Computed values

## diamond-cubic Ge (Fd-3m), substitutional cobalt, charge state -1, total spin S = 1, near-C₃ᵥ symmetry, experimental lattice constants
PBEsol on HSE06 geometries results
remark: a mean over unlike nuclei or directions; sensitive to the k-mesh
net spin on all the Co atoms: 1.37 electrons
net spin on all the Ge atoms: 0.63 electrons